| compound | symmetry | functional | remark | energy of formation [eV per atom] |
|---|---|---|---|---|
| Ta2Nb2CN | Imm2 | BEEF-vdW | doubtful: it includes the strain energy of another functional's geometry | -0.59 |
| AlSiCN | P3m1 | PET-OMAD-S (machine-learned potential) | - | -0.85 |